AM05 predicts that SrNiCuGe [P6_3mc] (remark: doubtful: it includes the strain energy of another functional's geometry) has a ΔE_f of -0.3 eV atom⁻¹. r²SCAN predicts that Zr2Mn2Co2SnPb [P-4m2] (1 + 1 superlattice) (remark: not the ground state; doubtful: the cells may be in different spin or electronic states, so their differences needn't come from the stated change) has a ΔE_f of -0.1 eV atom⁻¹. PBEsol predicts that manganese monoboride [I4_1/amd] has a mass density of 6.818 g/cm³, an avg. NN distance r_NN of 1.964 Å, an a of 2.917 Å, a lattice parameter c of 15.06 Å and an average distance d_avg from Mn to the 7 nearest atoms of 2.147 Å. Measurements on MnB (Pnma) find a density of 6.2 g/cm³ (288 K). optB86b-vdW predicts that VPd2Pt2 [P4/m] (1 + 1 superlattice) has a DOS near E_F (about ±0.4 eV) of 1.134 states/eV per atom.